compound  space group  case  functional  remark  result
amorphous 2:1:2 indium-gallium-zinc oxide  -  Zn atom (bonded to 4 O; 3.61 Å from the defect) at interstitial H (charge -1; as H on metal; nearest metals Ga at 1.6 Å, Ga at 1.9 Å, Zn at 3.1 Å, In at 3.1 Å and Ga at 3.4 Å)  LAK on r2SCAN geometries  such values missed their lab check; a learned potential made the glass; usually not the lowest form at this charge; includes a lasting rearrangement of the glass  ⁶⁷Zn NQCC (C_Q) 17.3 MHz
InAlP2 in the P-4m2 structure with 12.5% Sn occupancy of the In sublattice (1.4×10²¹ cm⁻³)  -  chemically ordered alloy, periodic neutral impurities, r2SCAN lattice of the undoped host, spin-orbit coupling neglected  HSE06 on r2SCAN geometries  not checked against measurements; unreliable, as the coarse k-mesh may polarize the carriers falsely  exchange splitting of the valence band maximum (minority minus majority spin) 0.026 eV; CB edge exchange splitting (minority spin minus majority spin) 0.063 eV
additional niobium atom in the amorphous Ru50Zr50 matrix  -  relaxation started from the biggest holes in the network, averaged over sites  PBEsol on r2SCAN geometries  not checked against measurements; a learned potential made the glass; some hops end in hardly any well  saddle-point energy of the lowest-barrier hop relative to bulk Nb 1.84 eV
the reaction HCOOH* + F* → HCOO* + HF* on Ir(211) precovered with 12.8 F per nm²  -  1.09 nm² cell  RPBE//rev-vdW-DF2  the layer rearranges into a higher form than its reference, and a lower one may exist; an adsorbed state may be short-lived  activation energy of the reverse reaction from the separately adsorbed products 0.35 eV
gas-phase ligand exchange InCl3 + Si(CH3)3(N(CH3)2) → In(N(CH3)2)Cl2 + SiCl(CH3)3  -  -  ωB97X-D3(BJ)  -  molar reaction entropy ΔrS at T = 298 K and p = 1 bar 1.4 J/(mol K); ΔZPE of reaction -0.7 kJ/mol
β-Si3N4(0001) with surface densities of 6.0 NH2/nm² and 6.0 NH/nm²  -  etch step (*N)2(*NH)Si(NH2) + HF(g) + HF(g) → (*N)2(*NH)SiF + HF(g) + NH3(g) (HF replacing NH2, with a second HF as the proton's relay), 1.50 nm^2 surface supercell  ωB97M-V//r2SCAN+rVV10  not checked against measurements; a proton is already shared or passed in the adsorbed state  pre-reaction coadsorption energy of both molecules, negative when bound -1.42 eV
GaN  -  substitutional P impurity at the N site complexed with a missing Ga atom, spin state with total moment 1 μB for defect charge 0 and 0 μB for defect charge -1  DD-r2SCAN  the same atoms are lower as another defect; it has rearranged away from the named sites; a lower electronic state was found; such values missed their lab check  vertical absorption energy for exciting an electron from the defect at charge -1 to the conduction band 2.28 eV; vertical luminescence energy for valence-band hole capture, initial defect charge -1 1.41 eV
bare amorphous Al2O3  -  C atom (bonded to 2 H, O and C) of intact adsorbed EtOH, coverage 0.90 per nm²  r2SCAN+rVV10  one small patch, and a learned potential made the glass; at best metastable, as a reacted form is lower  internuclear distance of the carbon-hydrogen bond 1.09 angstrom; internuclear distance of the carbon-oxygen bond 1.46 angstrom; C-C bond distance 1.51 angstrom; height above the topmost non-hydrogen atom of the adsorbate-free surface 1.9 angstrom
short-circuited Mo(110)/wurtzite Al0.67Sc0.33N(0001)/Mo(110) capacitor  -  8 cation planes thick, ordered alloy with zigzag chains of the rarer cation, bcc Mo strained to fit the film, abrupt single-domain model, with 1/3 N removed for each outermost cation at its top interface, polarized toward the top interface  LDA on r2SCAN+rVV10 geometries  not checked against measurements; includes any change in the interface's reconstruction  energy change from the stoichiometric interface (relative to N2 at 0 K, uncorrected) 3.08 eV per N removed
reaction Ru(cymene)(chd)* → Ru(chd)* + cymene* on Ru(10-15) precovered with 5.9 CO per nm²  -  1.69 nm² cell, chd: 1,3-cyclohexadiene, cymene: p-cymene  harmonic transition-state theory on RPBE//rev-vdW-DF2  the barrier may be too high, as the path starts above the reactants' lowest state; any barrier to entering the layer is left out; only an estimate, as no saddle converged; may be too fast, as any rise to the separated fragments isn't counted  log₁₀ of the reaction probability per gas-surface collision at 300 °C, without blocking by the layer -31.8
alpha-quartz SiO2  P3221  B on Si's site next to S on O's site, charge +2, spin 1/2, about C1 symmetry, nucleus: S with 1 O at 1.58 Å and 1 Si at 2.36 Å, part of the defect and with the most spin  HSE06  the isotropic part lacks core polarization  smallest-magnitude principal value of the ³³S hyperfine tensor -42.5 MHz; intermediate-magnitude principal value of the ³³S hyperfine tensor -49.3 MHz; sulfur-33 hyperfine interaction principal value of greatest magnitude 194 MHz
otherwise H-passivated 4H-SiC(0001)  -  reaction H2O(g) → OH* + H* (dissociative adsorption) at two neighbouring top atoms (bare Si and bare Si), periodic surface cell, 0.98 nm²  HSE06-D3(BJ)//r2SCAN+rVV10  not checked against measurements; its electronic state is in doubt  E_rxn (product vs. separated reactants) -4.19 eV